Compound	Symmetry	Case	Functional	Remark	Result
tetragonal Na4SnS4	P-421c	-	a photovoltaic cell's simulation (drift-diffusion, with HSE06's gap and AMSET on r2SCAN's bands)	-	cell efficiency under the laser at 405 nm 0.00 %
rock-salt GaN	Fm-3m	-	a photovoltaic cell's simulation (drift-diffusion, with HSE06's gap and AMSET on r2SCAN's bands)	-	cell efficiency under the laser at 405 nm 0.00 %
NaSrAsS4	Ama2	light: 405, lifetime: 1, gap: HSE06, bands: semilocal, shift: -0.33	a photovoltaic cell's simulation (drift-diffusion from r2SCAN+rVV10 and HSE06, with an input set by hand)	with an input set by hand	cell efficiency under the laser at 405 nm 31.0 %; open-circuit voltage under the laser at 405 nm 1.87 V; short-circuit current per watt under the laser at 405 nm 249 mA/W; fill factor under the laser at 405 nm 67 %
cubic SmHO	F-43m	-	a photovoltaic cell's simulation (drift-diffusion, with HSE06's gap and AMSET on r2SCAN's bands)	-	cell efficiency under the laser at 405 nm 0.00 %
stibnite Sb2S3	-	-	a photovoltaic cell's simulation (drift-diffusion, with HSE06's gap and AMSET on r2SCAN's bands)	-	cell efficiency under the laser at 405 nm 37.6 %; fill factor under the laser at 405 nm 86 %; short-circuit current per watt under the laser at 405 nm 327 mA/W; open-circuit voltage under the laser at 405 nm 1.34 V
triclinic Li2Mo3S4	P1	-	a photovoltaic cell's simulation (drift-diffusion, with HSE06's gap and AMSET on r2SCAN's bands)	-	cell efficiency under the laser at 405 nm 46.3 %; fill factor under the laser at 405 nm 88 %; short-circuit current per watt under the laser at 405 nm 327 mA/W; open-circuit voltage under the laser at 405 nm 1.61 V
CuP4S3Br	P-1	-	a photovoltaic cell's simulation (drift-diffusion, with HSE06's gap and AMSET on r2SCAN's bands)	-	cell efficiency under the laser at 405 nm 0.00 %
orthorhombic CuP4Se4I	Cmce	-	a photovoltaic cell's simulation (drift-diffusion, with HSE06's gap and AMSET on r2SCAN's bands)	-	cell efficiency under the laser at 405 nm 53.4 %; fill factor under the laser at 405 nm 88 %; short-circuit current per watt under the laser at 405 nm 324 mA/W; open-circuit voltage under the laser at 405 nm 1.87 V